Computed values

crystal & symmetry & theory & result \\
\hline
monoclinic CoGeO₃ & - & r2SCAN+U & electrons per atom (filled shells, Co 3d) 7.2; band centre from the valence band top (filled shells, Co 3d) -2.56 eV; electrons per atom (filled shells, Ge 4s) 0.5; band centre from the valence band top (filled shells, Ge 4s) -8.55 eV; electrons per atom (filled shells, Ge 4p) 1.0; band centre from the valence band top (filled shells, Ge 4p) -5.48 eV \\
C₆H₁₀N₂Na₂O₁₀S₂Zn & P2₁/c & r2SCAN + SOC & valence spin splitting 0.00 meV; valence spin splitting coefficient α 0.00 eV Å; conduction spin splitting 0.00 meV; conduction spin splitting coefficient α 0.00 eV Å \\
C16H13N3S2 & P21 & r2SCAN+rVV10 & electron density of states mass 3.7 m_e; effective density of conduction states at 300 K 1.8e+20 per cm³; distance to the next conduction band 0.14 eV; hole mass 4.7 m_e; hole density of states mass 4.3 m_e; effective density of valence states at 300 K 2.3e+20 per cm³ \\
YZn4 & Cmcm & r2SCAN meta-GGA & nearest neighbours (Zn–Zn) 2.40 Å; nearest neighbours (Y–Zn) 3.10 Å \\
Hf₂ZnC & R3m & r2SCAN meta-GGA & width of hyperbolic range 0.00 eV; mean interband ε2 from 800 to 2500 nm 32 \\
Ba₂CuZrS₅ & Cmc2₁ & r2SCAN+rVV10 & resistivity times mean free path along worst axis 721 ×10⁻¹⁶ Ω m² \\
TlNpVCl6 & P-31c & r2SCAN+U+rVV10 & volume 30 Å³/atom \\
Sr₂BiAlO₆ & I4/m & r2SCAN meta-GGA & r2SCAN gap without the coupling 1.39 eV \\